{"compound": "In2GaSb3", "space_group": "Pm, No. 6", "method": "MACE-MPA-0 (machine-learned potential)", "volume [Å3/atom]": 33.9}